{"compound": "low-density a-InGaZnO4 model with ρ = 5.53 g·cm⁻³", "system": "17 non-hydroxyl O atoms (those within 4 Å of the defect) at an O vacancy holding two H (charge +2; as one H on metal and a hydroxyl; the missing O was bonded to 1 Ga and 2 Zn; nearest metals Ga at 2.1 Å, Zn at 2.2 Å, Zn at 2.5 Å, Zn at 3.3 Å and Ga at 3.9 Å)", "method": "r2SCAN", "remark": "not checked against measurements; a learned potential made the glass; without the cell's charged background, about 0.2 eV higher per unit of positive charge", "mean initial-state O 1s binding-energy shift (relative to the same atoms without the defect) [eV]": 0.25}